Calculated properties

According to r²SCAN, the CrSi2-type HfSn2 (0001) surface has a surface energy of 1.30 J/m2.

At the GGA-PBEsol level, the Rh3In5SiTe (011) surface (space group Fmm2) shows a surface energy of 1.05 J/m2.

According to r²SCAN, the ordered BeSe0.25S0.75 (100) surface (space group Pmn21) has a surface energy of 0.59 J/m2.

At the r²SCAN level, the Hf2C (01-12) surface (space group P-3m1) shows a surface energy of 2.01 J/m2.

According to r²SCAN, the Hf2Pt2Cu2InAl (102) surface (space group P-4m2) has a surface energy of 1.80 J/m2.

At the r2SCAN+rVV10 level, the (110) surface of As2S9 (space group C2221) shows a surface energy of 0.13 J/m2.

At the r²SCAN level, the BaBe3O4 (10-14) surface (space group P6322) shows a surface energy of 1.21 J/m2.

At the r²SCAN level, the (201) surface of Be8PbGe7P16 (space group P-4) (remark: may be polar) shows a surface energy of 1.18 J/m2.

At the r²SCAN level, the Y2PdSn6 (110) surface (space group Cmmm) shows a surface energy of 0.85 J/m2.

According to r²SCAN, the Zn15SnS16 (110) surface (space group I-43m) has a surface energy of 0.35 J/m2.

According to r²SCAN, the A15 Zr3Au (110) surface (space group Pm-3n) has a surface energy of 1.98 J/m2.

According to r2SCAN+rVV10, the (40-1) surface of Lu2I2Cl (space group C2/m) has a surface energy of 0.10 J/m2.

At the r2SCAN+rVV10 level, the Cs2(N3)I (102) surface (space group P4/mbm) shows a surface energy of 0.25 J/m2.

At the r2SCAN+rVV10 level, the Th3C4Sb (112) surface (space group I-42m) shows a surface energy of 0.81 J/m2.

At the GGA-PBEsol level, the (210) surface of Zr4Ni3Ge (space group Pm) (no spin) shows a surface energy of 1.73 J/m2.

At the r²SCAN level, the Y7CdGa16 (10-11) surface (space group P6/mmm) shows a surface energy of 1.01 J/m2.

At the r²SCAN level, the SrNiO2 (10-10) surface (space group R-3) (spin polarization neglected) (remark: perhaps lowered by a distortion) shows a surface energy of 0.86 J/m2.

At the r²SCAN level, the Re3TcGa2Al2Si4 (001) surface (space group P4mm) (remark: may be polar) shows a surface energy of 1.96 J/m2.

At the r²SCAN level, the Mg3InN (111) surface (space group Pm-3m) shows a surface energy of 1.03 J/m2.

At the r²SCAN level, the CuBe2AlO4 (10-13) surface (space group P-3m1) shows a surface energy of 1.66 J/m2.

According to r2SCAN+D4, the CuTe (0001) surface (space group R-3m) has a surface energy of 0.29 J/m2.

At the r2SCAN+rVV10 level, the Pt9Ge2As6 (311) surface (space group Fm-3m) (remark: perhaps lowered by a distortion) shows a surface energy of 1.20 J/m2.

At the r²SCAN level, the BiGaTeO6 (11-24) surface (space group P-31c) shows a surface energy of 0.91 J/m2.

At the GGA-PBEsol level, the Hf2N2Te (10-12) surface (space group P-3m1) shows a surface energy of 0.95 J/m2.